Migration of the Be interstitial in cubic cobalt disilicide (CoSi₂) (space group Fm3̄m, no. 225) was studied in optB86b-vdW on r²SCAN geometries (remark: not checked against measurements), where its barrier to long-range 3D migration equals 2.16 eV and its transition-state solution energy of Be, highest saddle, vs. elemental bulk Be equals 2.87 eV. Within r2SCAN, an O atom (bonded to 3 In and 1 Ga; 2.80 Å from the defect) at an O vacancy with two H 2.1 and 4.1 Å away (charge +2; as one H on metal and a hydroxyl; the missing O was bonded to 1 In and 2 Ga; the metals nearest to the vacant site are Ga at 2.4 Å, In at 2.5 Å, Ga at 2.6 Å, In at 3.2 Å and In at 3.3 Å) in amorphous In-Ga-Zn-O (In:Ga:Zn = 3:2:1) (remark: such values missed their lab check; a learned potential made the glass; the sign means little, as η is near 1) is found to have an electric quadrupole coupling constant C_Q of the O-17 nucleus of 1.38 MHz and a quadrupolar asymmetry parameter η_Q of 1. The band of the Al-O stretch of O bonded to two Al and Hf (one mode per cell) at the reacting site after the step HfCl4 → HfCl3* + Cl* on clean α-Al₂O₃(0001) surface (1.4 nm² per periodic cell) was studied in rev-vdW-DF2 (remark: such values missed their lab check in r2SCAN+rVV10; other bonds also changed, which the equation doesn't show; the product may have lower forms; less sure, as it couples to atoms that were held), where its harmonic normal-mode frequency equals 720 1/cm. The H-O pair (interstitial H and interstitial O) in Ru (space group P63/mmc) (96-site supercell, 4.14 Å apart, sharing no host neighbours, H beside 6 Ru, O beside 4 Ru) was studied in r2SCAN (remark: not checked against measurements), where its binding energy E_b (positive values indicate an attractive interaction) equals -0.004 eV. gaseous WHEt5 (name: pentaethylhydridotungsten) was studied in binary-encounter-Bethe (BEB) theory on Hartree-Fock orbitals with an ωB97M-V threshold (remark: not checked against measurements), where its k_ion (Maxwellian electrons, k_BT = 2 eV) equals 8.3e-16 m³/s, its k_ion (Maxwellian electrons, k_BT = 3 eV) equals 6.6e-15 m³/s, its k_ion (Maxwellian electrons, k_BT = 5 eV) equals 4.4e-14 m³/s and its k_ion (Maxwellian electrons, k_BT = 10 eV) equals 2.3e-13 m³/s. Within HSE06, Hf-substitutional Sb in freestanding ML 1T-HfS₂ is found to have a maximum stable charge state of 1 e and a q_min (stable charge states) of -1 e. Within HSE06 on r²SCAN geometries, a Ga atom (bonded to 4 O; 3.98 Å from the defect) at an O vacancy holding one H (charge -1; as H on metal; the missing O was bonded to 1 In and 2 Ga; nearest metals Ga at 1.9 Å, In at 2.0 Å, Ga at 2.5 Å, Zn at 2.7 Å and In at 3.1 Å) in amorphous In-Ga-Zn oxide (In:Ga:Zn = 1:2:1) (remark: such values missed their lab check; a learned potential made the glass; metals trap two of the electrons, and in HSE06 such forms are almost never as stable as charge +1; includes a lasting rearrangement of the glass) is found to have a ⁷¹Ga quadrupolar coupling constant C_Q of -12.3 MHz. Within optB88-vdW//rev-vdW-DF2, the reaction Ru(Me-amd)2* → Ru(Me-amd)* + Me-amd* on Al/Ru-terminated RuAl(110) (Me-amd: N,N'-dimethylacetamidinate) (remark: the same calculation in rev-vdW-DF2 missed its lab check; the barrier may be far too high, as the path may not begin at the reactant's lowest pose) is found to have a forward barrier E_a,fwd, referenced to the adsorbed reactant of 1.77 eV. Within r²SCAN+rVV10, layered hexagonal (held flat) AlN with Mg on 12.5% of the cation sites and Zr on 12.5% of the cation sites, with the dopants filling whole columns along c (no external stress, supercell composition Al₃₆Mg₆Zr₆N₄₈) (remark: not checked against measurements) is found to have a ΔE relative to wurtzite of 154.0 meV per formula unit. A Cl atom (in Cl3Mo; bonded to Mo, and to Cu of the surface; one of 2 alike) of the adsorbed product of the step MoCl4* → MoCl3* + Cl* (earlier: MoCl5 dissociates at its bond to Cl) on clean Cu(111) (adsorbate coverage of 1.14 per nm²) was studied in PBEsol ΔSCF on r²SCAN+rVV10 geometries (remark: not checked against measurements; the product may have lower forms), where its ΔBE(Cl 2p3/2) vs. Cl bonded to H in HCl(g) (adsorbate-free surface work function Φ added) equals -3.94 eV. Within r²SCAN+rVV10, a single Hf adatom on Rh(100) (remark: this method missed its lab check on barriers; the program warned about an electronic state) is found to have an adatom migration barrier for hopping in the most favourable direction of 1.006 eV and an activation energy for adatom exchange with a surface atom of 1.440 eV. Within harmonic transition-state theory on r²SCAN+rVV10//rev-vdW-DF2, MoCl₅* + H* → MoCl₄* + HCl* on Mo(321) (10.8 H/nm² precoverage) (slab cell with a surface area of 1.11 nm²) (remark: the same calculation in rev-vdW-DF2 missed its lab check on clean surfaces' barriers; it may split as it lands; the barrier may be far too high, as the path may not begin at the reactant's lowest pose; the layer rearranges into a higher form than its reference, and a lower one may exist; the path's real top is probably higher; only an estimate, as no saddle converged; may be too fast, as any rise to the separated fragments isn't counted) is found to have a log10 of the forward rate coefficient in s⁻¹ per surface site at 200 °C, for unit coverages of the reactants of -8.6, a log10 of the forward rate coefficient in s⁻¹ per surface site at 300 °C, for unit coverages of the reactants of -4.3 and a log10 of the forward rate coefficient in s⁻¹ per surface site at 400 °C, for unit coverages of the reactants of -1.2. Within r2SCAN, an H atom (neighbours Ga at 1.61 Å (which has 5 O); nearest O at 2.61 and 2.73 Å) at an O vacancy holding one H (charge 0; as H on metal; the missing O was bonded to 3 Ga; nearest metals Ga at 2.1 Å, Ga at 2.3 Å, Ga at 2.5 Å, Ga at 3.2 Å and In at 3.4 Å) in amorphous In-Ga oxide (In:Ga = 1:5) (remark: not checked against measurements; a learned potential made the glass; this form is never the stable one in HSE06) is found to have an isotropic hyperfine constant A_iso of ¹H of 3.9 MHz, a principal ¹H hyperfine coupling constant of least magnitude of 2.9 MHz, a ¹H A-tensor principal value (middle by absolute value) of 3.0 MHz and a ¹H A-tensor principal value (largest by absolute value) of 5.7 MHz. Within HSE06-D3(BJ)//r²SCAN+rVV10, the etch step (*O)3SiH + HF(g) + H2O(g) → (*O)2SiHF + *OH + H2O(g) (HF breaking the Si-O back bond, with H2O as the proton's relay) on α-cristobalite SiO2(101) with 4.9 Si-H per nm² (1.63 nm² cell) is found to have a bottom of the slab's unoccupied states relative to vacuum at the end of the step, with any evolved gas removed of -0.65 eV. Within transition-state theory on r²SCAN+rVV10, a single In adatom at a close-packed step of W(110) (remark: this method missed its lab check on barriers; the slab's magnetism may be an artefact) is found to have a terrace diffusion hop rate per path at 25 °C of 3.8e+07 s⁻¹, a terrace diffusion hop rate per path at 100 °C of 3.5e+08 s⁻¹, a terrace diffusion hop rate per path at 250 °C of 4.4e+09 s⁻¹ and a terrace diffusion hop rate per path at 400 °C of 1.8e+10 s⁻¹. Within r2SCAN, an O atom (bonded to 3 In and 1 Zn at 1.94 to 2.24 Å) in amorphous InZnO_x (In/Zn = 1/1) (melt-quench model no. 6, without defects) (remark: such values missed their lab check; a learned potential made the glass) is found to have an electric quadrupole coupling constant C_Q of the O-17 nucleus of 2.59 MHz and a quadrupolar asymmetry parameter η_Q of 0.71. an O vacancy with added F near the interface of orthorhombic Hf0.5Zr0.5O2(100) on amorphous SiO2 (5.9 Å into the orthorhombic Hf0.5Zr0.5O2 from interface 1) was studied in r2SCAN (remark: one site in one model; the same calculation in HSE06 missed its lab check), where its trap energy above the o-Hf₀.₅Zr₀.₅O₂ valence band maximum, +1/0 transition equals 4.33 eV. An O atom (neighbours Ga at 1.80 Å (which has 4 O), Zn at 1.98 Å (4 O), In at 2.09 Å (5 O); 2.94 Å from the defect) at interstitial H (charge -1; as H on metal; nearest metals In at 2.0 Å, In at 2.0 Å, Ga at 2.6 Å, Zn at 3.2 Å and In at 3.3 Å) in amorphous In-Ga-Zn-O (In:Ga:Zn = 2:3:1) was studied in r2SCAN (remark: such values missed their lab check; a learned potential made the glass; usually not the lowest form at this charge), where its electric quadrupole coupling constant C_Q of the O-17 nucleus equals -5.11 MHz and its quadrupolar asymmetry parameter η_Q equals 0.73. the O interstitial at SiO₂/polar GaN interfaces (0.2 Å into the GaN from interface 1, the Ga face, (0001), of GaN against SiO2, bonded to 2 Ga + 1 N at charge +2, bonded to 3 Ga at charge -2) was studied in HSE06 (remark: one site in one model; a metastable level; this method missed its lab check; includes rebonding), where its ΔQ (0/-1) equals 13.7 amu^½ Å. Within PBEsol, Mg on the Ti site in rocksalt titanium carbide (space group Fm3̄m, no. 225) (remark: not checked against measurements) is found to have a relaxation volume of 2.7 Å^3, a biaxial strain coefficient of the formation energy, (001) plane, tensile strain positive of -69 meV/% and a slope of defect formation energy vs. axial tensile strain, uniaxial stress in the [100] direction of -28 meV/%. The reaction In* + NMe3(g) → In(NMe3)* at a top In atom (originally bonded to 6 F) on InF3(01-12) (1.17 nm² cell) was studied in rev-vdW-DF2//r²SCAN+rVV10 (remark: not checked against measurements; a state may be metastable), where its reaction energy of ligand uptake equals -1.14 eV. Within r2SCAN, C on O's site next to N on O's site in HfZrO4 (space group Pc) (polar orthorhombic phase, Hf and Zr in alternate (001) planes, charge -1, at a 4-fold site of O and a 3-fold site of O, C1 symmetry, atom: the defect's N, with 1 C, 2 Hf, 2 Zr and 1 O as neighbours) is found to have a highest single-atom vibrational wavenumber with all other atoms frozen of 724 1/cm, a second-highest vibrational wavenumber from the single-atom partial Hessian (all other atoms frozen) of 581 1/cm and an Einstein wavenumber along the softest principal axis (all other atoms fixed) of 513 1/cm. the homogeneous gas reaction in which HfHF₃ and SiH₄ swap ligands to yield HfH₂F₂ and SiH₃F was studied in r²SCAN-D4//ωB97X-D3(BJ) (remark: not checked against measurements), where its ΔH of reaction at 298 K equals 114.2 kJ mol⁻¹. Within HSE06 on r²SCAN geometries, an In atom (neighbours O at 2.15, 2.17, 2.22 and 2.43 Å; H at 1.73 Å; nearest metal Ga at 3.17 Å; 1.73 Å from the defect) at an O vacancy holding two H (charge 0; as two H on metals; the missing O was bonded to 3 In and 1 Ga; nearest metals Ga at 1.8 Å, In at 2.3 Å, In at 2.4 Å, In at 2.5 Å and In at 3.6 Å) in amorphous In-Ga-Zn-O (In:Ga:Zn = 10:1:1) (remark: such values missed their lab check, which had only other elements; a learned potential made the glass; includes a lasting rearrangement of the glass) is found to have a ¹¹⁵In quadrupole coupling C_Q (eQV_zz/h) of -410 MHz and a quadrupolar asymmetry parameter η_Q of 0.84. Within r²SCAN+rVV10, the reaction Si-H + HCl → Si-Cl + H2 of one molecule with one Si-H bond in hydrogenated amorphous silicon carbon nitride (SiCN:H) with 21 at.% H (model composition Si₄₆N₃₂C₂₆H₂₈) (at one 1.49 Å bond picked for a low transition state, with the attacked Si bonded to 1 H and 3 C, and the leaving H to 1 Si, in the product) (remark: the glass is a bond-switching model) is found to have a distance between the attacked Si and the Cl of the molecule of 2.10 Å. Within binary-encounter-Bethe (BEB) theory on G0W0 levels//ωB97X-D3(BJ), gaseous InCl2(OPh) (name: dichloro(phenoxo)indium) (remark: this method missed its lab check) is found to have a maximum of the total ionization cross section σ_ion(E) for electron collisions of 25.8 Å². gaseous InMe2(NEtMe) (name: (ethylmethylamido)dimethylindium) was studied in binary-encounter-Bethe (BEB) theory on G0W0 levels//ωB97X-D3(BJ) (remark: not checked against measurements), where its total cross section for ionization by electron impact at 50 eV equals 22.0 Å², its total cross section for ionization by electron impact at 70 eV equals 23.2 Å², its total cross section for ionization by electron impact at 100 eV equals 22.5 Å², its total cross section for ionization by electron impact at 200 eV equals 17.9 Å², its total cross section for ionization by electron impact at 500 eV equals 10.6 Å² and its total cross section for ionization by electron impact at 1000 eV equals 6.46 Å². Within r²SCAN+rVV10//rev-vdW-DF2, the AlH₂Br–H bond-breaking step AlH₃Br* → AlH₂Br* + H* on Al-terminated D023-ZrAl₃(110) (remark: the same calculation in rev-vdW-DF2 missed its lab check) is found to have a forward barrier E_a,fwd, referenced to the adsorbed reactant of 0.09 eV. gaseous IrCp(NCMe)⁺ (rearranged, cation of: (acetonitrile)(cyclopentadienyl)iridium) was studied in ωB97M-V//ωB97X-D3(BJ), where its multiplicity of the electronic ground state equals 2. the sublimation In2(C4H7O3)2(Me)4(s) → In2(C4H7O3)2(Me)4(g) (C4H7O3 has SMILES COC(=O)C(C)[O-]) (molecular crystal, space group P21) was studied in PBE0-D4//rev-vdW-DF2 (remark: the same calculation in rev-vdW-DF2 missed its lab check on differences between like compounds), where its static sublimation energy without vibrational contributions equals 126.7 kJ mol⁻¹, its enthalpy of sublimation at 298 K equals 119.6 kJ mol⁻¹ and its D4 term of the sublimation energy excluding zero-point and thermal effects equals 127.7 kJ mol⁻¹. The band of the O-H stretch of hydrogen-bonded OH bonded to two Hf (the higher in wavenumber of 2 such; one mode per cell) at the reacting site after the step O-H* + (O)2HfCl2* → (O)3HfCl* + HCl (earlier: HfCl4 binds at O-H and loses Cl as HCl, then the grafted group loses Cl as HCl to another O-H; one surface proton had also moved) on hydroxylated monoclinic HfO₂(001) (bridging OH density 7.6 nm⁻²) (1.1 nm² per periodic cell) was studied in r²SCAN+rVV10 (remark: such values missed their lab check in r2SCAN+rVV10; the product may have lower forms; rough for a hydrogen-bonded group), where its band position with Morse anharmonic correction equals 3267 1/cm. gaseous AlMe2F (name: fluorodimethylaluminium) was studied in G0W0@ωB97X-D3(BJ)//ωB97X-D3(BJ) (remark: not checked against measurements), where its binding energy of occupied level 2 counted down from the HOMO, degenerate levels counted once equals 12.5 eV, its binding energy of occupied level 3 counted down from the HOMO, degenerate levels counted once equals 14.0 eV, its binding energy of occupied level 4 counted down from the HOMO, degenerate levels counted once equals 14.2 eV, its binding energy of occupied level 5 counted down from the HOMO, degenerate levels counted once equals 14.2 eV, its binding energy of occupied level 6 counted down from the HOMO, degenerate levels counted once equals 14.6 eV and its binding energy of occupied level 7 counted down from the HOMO, degenerate levels counted once equals 14.7 eV.